Computed values

LiAgCrO4 in I-4 (+2.4% uniaxial strain along [001]) was studied in r2SCAN, where its median optical transition energy equals 4.478 eV, its strain-induced change in total energy equals 0.644 meV/atom and its uniaxial stress (+ tensile, − compressive) equals 0.587 GPa. BaBi2Nb2O9 in I4/mmm was studied in r2SCAN, where its median optical transition energy equals 6.445 eV. Within r2SCAN, NaO4S in P-1, #2 is found to have a median optical transition energy of 12.25 eV. AlGa3SSe3 in P3m1, #156 was studied in r2SCAN+rVV10, where its median optical transition energy equals 5.442 eV. Within r2SCAN+rVV10, PbS (lead monosulfide) in Cmcm, #63 (under an applied pressure of 8 GPa) is found to have a median optical transition energy of 3.456 eV. HfO6PtSr2 in Fm-3m, #225 (under an applied pressure of 2.5 GPa) was studied in r2SCAN, where its median optical transition energy equals 7.606 eV. Within HSE06+BSE, Na5InF8 in R-3m (started as R-3m) is found to have a median optical transition energy of 11.55 eV. MgZn7S7Se in P3m1 (on the lattice of CdZn7S7Se) was studied in PBEsol, where its median optical transition energy equals 6.044 eV. Within mBEEF, O2PbSn in Pmmn, #59 is found to have a median optical transition energy of 1.802 eV. Within PBEsol, AgCdInMgS4 in Cm, #8 (+1.8% [001]/[010] shear strain) is found to have a median optical transition energy of 5.161 eV, a strain-induced change in total energy of 0.382 meV/atom and a σ_shear of 0.289 GPa. Within rev-vdW-DF2, CdPb3Se4 in Amm2, #38 (under an applied pressure of 3 GPa) is found to have a median optical transition energy of 2.511 eV. skippenite (Bi2Se2Te) in R-3m (+3.6% uniaxial strain along [0001]) was studied in LDA, where its median optical transition energy equals 2.237 eV and its harmonic mean of the directional hole effective masses equals 0.725 m0. Cu2GeMgSe4 in I-4, #82 was studied in LDA, where its median optical transition energy equals 2.348 eV. Xe (xenon) in Im-3m, #229 was studied in LAK, where its median optical transition energy equals 10.40 eV. Within r2SCAN-L, P4Se2S3 in C2/c is found to have a median optical transition energy of 4.096 eV. FHNa2 in P4/mmm, #123 was studied in HSE06+BSE, where its median optical transition energy equals 5.186 eV. La7YO12 in Pm (at 3 GPa) was studied in PBEsol, where its median optical transition energy equals 8.101 eV. CuScS2 in P-4m2 (on the lattice of CuInS2) was studied in r2SCAN, where its median optical transition energy equals 4.159 eV. Mg2PbTe4Zn in Pm, #6 (under uniaxial strain of +1.5% in the [100] direction, other dimensions fixed) was studied in PBEsol, where its median optical transition energy equals 3.729 eV, its strain-induced change in total energy equals 0.869 meV/atom and its uniaxial stress (+ tensile, − compressive) equals 0.594 GPa. Within TASK, AgAl2LiSe8Sn2 in Imm2, #44 is found to have a median optical transition energy of 5.847 eV. Within r2SCAN, Ba2BiO9ScZr2 in Cmmm, #65 is found to have a median optical transition energy of 6.718 eV. Within PBEsol, LaMoN3 in Ama2, #40 (cell parameters taken from YMoN3) is found to have a median optical transition energy of 4.732 eV. Within LAK, AlO2SY in P4mm, #99 (-2.4% biaxial strain parallel to (001)) is found to have a median optical transition energy of 8.896 eV. Within LC-ωPBE, AtLu3O4 in P4/mmm, #123 is found to have a median optical transition energy of 14.41 eV. stillwellite-type calcium borophosphate was studied in PBEsol, where its median optical transition energy equals 12.30 eV. Within MS2, CsIF6 (cesium hexafluoroiodate(V)) in R-3m, #166 is found to have a median optical transition energy of 8.110 eV. Within PBEsol, InNbO4 (indium orthoniobate) in C2/c, #15 (cell parameters taken from BiNbO4) is found to have a median optical transition energy of 6.031 eV. Within EV93, CdTiO3 in Pnma is found to have a median optical transition energy of 5.007 eV. O12PbSnSr8 in R-3, #148 (-1% strain applied along the [11-20] axis) was studied in PBEsol, where its median optical transition energy equals 7.934 eV, its strain-induced change in total energy equals 0.400 meV/atom and its uniaxial stress (+ tensile, − compressive) equals -1.045 GPa. Within SCAN, CdB2O4 (cadmium metaborate) in Cccm, #66 is found to have a median optical transition energy of 12.73 eV. HgMg2S4Zn in Cm, #8 (+1.5% biaxial strain parallel to (010)) was studied in r2SCAN, where its median optical transition energy equals 6.514 eV, its strain-induced change in total energy equals 3.324 meV/atom and its avg. in-plane stress (+ = tension) equals 1.592 GPa. Cd3MgSeTe3 in P3m1, #156 (-2.4% biaxial strain parallel to (0001)) was studied in PBEsol, where its median optical transition energy equals 4.348 eV, its strain-induced change in total energy equals 8.856 meV/atom and its avg. in-plane stress (+ = tension) equals -1.761 GPa.